a-Al2O3 (7.2 OH/nm²), Cl atom (in Cl3Ti; bonded to Ti; one of 3 alike) of the adsorbed product of the step O-H* + TiCl4 → O-TiCl3* + HCl, coverage 0.90 per nm² by r²SCAN ΔSCF on r²SCAN+rVV10 geometries (remark: not checked against measurements; one small patch, and a learned potential made the glass; the surface is metastable, as it has a lower form; the product may have lower forms) => Cl 2p3/2 BE shift (reference: Cl attached to Ti in TiCl4 vapor) -1.84 eV, initial-state contribution to the Cl 2p3/2 core-level shift relative to Cl bonded to Ti in gas-phase TiCl4 -1.13 eV, final-state component ΔE_final of the Cl 2p3/2 shift from Cl bonded to Ti in TiCl4 gas -0.71 eV
Si(111)-2×2 with adatoms plus rest atoms, clean, Cl atom (in ClMoO2; bonded to Mo) of reacted MoO2Cl2 (split into ClMoO2 (on Si) and Cl (on Si)), coverage 0.65 per nm² by HSE06 ΔSCF on r²SCAN+rVV10 geometries (remark: not checked against measurements; the real surface's full reconstruction is left out; other products may be lower) => Cl 2p3/2 BE shift (reference: Cl attached to Mo in MoO2Cl2 vapor) -3.18 eV